Computed values

According to r2SCAN, Sr₇PbMn₄Sb₄O₂₄ (space group I4̄) has a maximum local moment m_max of 3.25 μ_B, a magnetic polarization J of 0.37 T and a min(E_non-FM) − EFM of 3 meV per magnetic atom.